r²SCAN on HSE06 geometries gives a defect pair of an iron atom occupying a gallium lattice site and a sulfur atom occupying a nitrogen lattice site (Fe_Ga–S_N) in GaN (gallium mononitride) (charge 0, spin 2, about Cs symmetry, nucleus: Ga with 4 N at 1.95 to 1.96 Å, 4.76 Å from the atom with the most spin) an e²qQ/h for ⁶⁹Ga of 2.25 MHz and a Voronoi spin population of the atom of 0.007 electrons.
DD-PBE0 on HSE06 geometries gives a defect pair of an iron atom occupying a gallium lattice site and a germanium atom occupying a gallium lattice site (Fe_Ga–Ge_Ga) in monoclinic gallium sesquioxide (charge 0, spin 2, on the Ga site with 4 O at a mean 1.84 Å and the Ga site with 6 O at a mean 2.00 Å, about C1 symmetry, nucleus: Ga with 4 O at 1.81 to 1.86 Å, 3.36 Å from the atom with the most spin) an e²qQ/h for ⁶⁹Ga of 18.3 MHz and a Voronoi spin population of the atom of 0.005 electrons.